Computed values

Formula, Space group, System, Theory, Remark, Result
Zn2MgS2Se, P3m1, -0.5% (0001) biaxial strain, PET-OMat-S (machine-learned potential), -, volume 22.2 Å³/atom
Ti3TaS4Se4, P3m1, using the TaMo3S4Se4 cell parameters, GGA-PBEsol, -, density of states within about 0.4 eV of the Fermi level 0.549 states/eV per atom
InAsS, P21/m, "ε = +2.4% along [100], all other strain components zero", GGA-PBEsol, -, calculated band gap 0.00 eV
Pt3SnTe8, C2/m, -, OFR2, -, density of states within about 0.4 eV of the Fermi level 0.357 states/eV per atom
Pt3Ti, I4/mmm, -, LDA, -, formation energy -0.86 eV/atom
Y2ZrC3, I4/mmm, -, r²SCAN, without LO-TO splitting, highest zone-center phonon frequency 521 cm-1
Ge3Ga3Sb3SeS2, P31m, "ε = +2% along [11-20], all other strain components zero", MACE-MPA-0+D3(BJ) (machine-learned potential), without LO-TO splitting, highest zone-center phonon frequency 240 cm-1
Ge8SiC, Imm2, -1.2% (001) biaxial strain, r²SCAN, -, lattice constant a 3.794 Å; lattice constant b 3.796 Å; lattice constant c 27.51 Å; density 5.207 g/cm³; mean distance to the nearest neighbour 2.320 Å; shortest distance from C to its first shell of neighbours 2.170 Å
BiCu3Te4, I4/mmm, -, r²SCAN, -, density 7.738 g/cm³; mean distance to the nearest neighbour 2.755 Å; lattice constant a 5.886 Å; lattice constant c 11.27 Å; mean distance from the Cu site to its 6 nearest neighbours 2.882 Å
VCo3Al2, P4/mmm, "+2.4% uniaxial strain along [001], other dimensions held", LDA, -, net magnetic moment 0.15 μB/atom
SrAg6F8, R-3, "+3% uniaxial strain along [1-100], other dimensions held", RS-DDH, -, calculated band gap 3.38 eV
ZnBa2SeO6, Fm-3m, -, GGA-PBEsol, -, volume 12.5 Å³/atom
CsRb2InBr3Cl, Pm, +0.8% biaxial strain in the (001) plane, r²SCAN, -, calculated smallest direct gap 3.688 eV
Al3CoRu2, Cmmm, -, r²SCAN, -, density 7.459 g/cm³; mean distance to the nearest neighbour 2.517 Å; lattice constant a 4.138 Å; lattice constant b 12.41 Å; lattice constant c 2.964 Å; mean distance from the Co site to its 14 nearest neighbours 2.699 Å
CuW2Ta2, I4/mmm, -, vdW-DF2, -, lowest optical phonon at the zone centre (negative if imaginary) 91.70 cm⁻¹
MgLiCuSnSe4, I-4, -, HSE06, -, formation energy -0.86 eV/atom
H2HgF4, C2/m, -, r²SCAN, -, calculated smallest direct gap 3.387 eV
CdPSeS2, C2/m, -, TASK, -, calculated smallest direct gap 3.329 eV
CaO2, Cmcm, using the SrO2 cell parameters, HSE06, -, lowest optical phonon at the zone centre (negative if imaginary) 77.19 cm⁻¹
Cu2TeBr6, R-3, [1-100] axis strained uniaxially by +1.2%, M05, -, calculated band gap 3.53 eV
Rh2Y2Sb, Immm, -, r²SCAN, -, density 7.954 g/cm³; mean distance to the nearest neighbour 2.766 Å; lattice constant a 4.408 Å; lattice constant b 5.794 Å; lattice constant c 8.263 Å; mean distance from the Y site to its 15 nearest neighbours 3.310 Å
VNi2Ga, Fm-3m, -, HSE12s, -, calculated band gap 0.00 eV
MgZn3STe2Se, Pmm2, -, r²SCAN, -, mean electron effective mass 0.17 m_e
AlSc3N4, I4/mmm, +1% (001) biaxial strain, HSE06, -, strain normal to the (001) plane -0.612 %